Compound; Symmetry; Case; measured; Theory; Remark; Result
rhombohedral AlCdGa₃O₈Zn; R3m; -; -; PBEsol+U; -; mean electron mass 0.25 electron masses
trigonal AlInN₂; P3m1; neutral Al antisite on the In site (AlIn), 36-atom supercell, referenced to the pure elements; -; PBE+D4; doubtful: it includes the strain energy of another functional's geometry; defect formation energy -3.5 eV
Zr3SiO8; P-43m; neutral Zr vacancy, 48-atom cell, from the pure elements; -; r2SCAN; -; defect formation energy 16.7 eV
half-Heusler GeHfPt; -; (110) face, 6.5 Å slab; -; PBEsol; -; surface energy 2.2 J/m²
BiSb3Te6; -; neutral Sb-on-Te antisite (site 3 of 6) in a sheet, 20-atom cell, from the pure elements; -; LDA; doubtful: it includes the strain energy of another functional's geometry; defect formation energy 1.0 eV
MgGeBr6; -; Fe substituting for Ge in a sheet, 1 in 4; -; PBE; -; "lattice constant a 6.640 Å; height between the outermost atoms 2.966 Å; mean distance from the doped site to its 6 nearest neighbours 2.437 Å; change in area per atom -0.599 %"
trigonal Al₂Mg; P3̄m1; (112̄0) face, 7.4 Å slab; -; MEAM (force field); -; surface energy 0.7 J/m²
orthorhombic Pb₃S₂Se; Imm2; -; -; AM05; -; mean electron mass 0.15 electron masses
orthorhombic IIn; Cmcm; (001) face, 7.0 Å slab; -; HSE06; -; computed smallest direct gap 2.337 eV
orthorhombic-II O₂Zr; -; (001) face, 9.7 Å slab; bulk O2Zr (phase not stated): band gap 5.68 eV; PBEsol; -; computed band gap 3.4 eV
ScIn2GaO6; R3; -; -; PBE; -; "density 6.026 g/cm³; mean distance to the nearest neighbour 2.070 Å; lattice constant a 5.407 Å; lattice constant c 14.38 Å; mean distance from In to its 6 nearest neighbours 2.217 Å; mean distance from Ga to its 6 nearest neighbours 2.058 Å"
tetragonal CdO₄Sn₂Zn; P4/mmm; -; -; LDA; -; density of states within about 0.4 eV of the Fermi level 0.184 states/eV per atom